Within MN12-SX, Pb4SSe2Te (Fmmm) is found to have a computed band gap of 0.9 eV. Within EAM (force field), Ti2TaMo (P4/mmm) (remark: without LO-TO splitting) is found to have a top zone-centre optical mode of 235 cm^-1.